DFT results

## InAlP2:C (P-4m2, [C] = 6.8×10²⁰ cm⁻³, 6.25% of Al sites), ordered-alloy crystal, periodically repeated neutral dopant, fixed undoped r2SCAN cell, mirror-only (m) site, no spin–orbit coupling
LAK on r²SCAN geometries results
remark: not checked against measurements; another form is close in energy, and other methods may prefer it
theoretical mean energy of the majority-spin C p level in the gap (above the valence band edge): 0.41 eV
theoretical bottom of the majority-spin C p level in the gap (above the valence band edge): 0.35 eV
theoretical top of the majority-spin C p level in the gap (above the valence band edge): 0.49 eV
filling of the majority-spin C p level in the gap: 100 %
share on C of the majority-spin C p level in the gap: 31 %